MgZnO2 (space group Pmma) by HSE06 → formation enthalpy -2.1 eV per atom
TaRh (1 0 0) surface (space group Pmma), 13.6 Å slab by r2SCAN → specific surface energy 2.3 J/m^2